Calculated properties

[HSE06] hexagonal La2O3, zinc at the lanthanum position (Zn_La), charge 0, spin 1/2, about Cs symmetry, nucleus: La with 7 O at 2.31 to 2.70 Å, 2.7 Å from the atom with the most spin (remark: a lower, rearranged state exists; the isotropic part lacks core polarization): smallest-magnitude principal value of the ¹³⁹La hyperfine tensor = -31.1 MHz, middle eigenvalue of the ¹³⁹La hyperfine interaction tensor (ordered by absolute value) = -31.3 MHz, largest-magnitude principal value of the ¹³⁹La hyperfine tensor = 43.6 MHz